hexagonal ordered Mg0.875Cd0.125 (space group P-6m2, #187) was studied in HSE06, where its calculated band gap equals 0.00 eV.

Within LDA (VWN), orthorhombic Ti5CrMn6 (space group Immm, #71) (+3% [010] uniaxial strain) is found to have a calculated band gap of 0.00 eV.